When a two-dimensional crystal of tantalum(IV) sulfide (TaS2) (two layers, turned 180°, S over S) is calculated with PBE, the work function is 5.09 eV. We ran r2SCAN on In2GaSb3 in I-4m2, tetragonal and found that its formation energy is -0.22 eV per atom.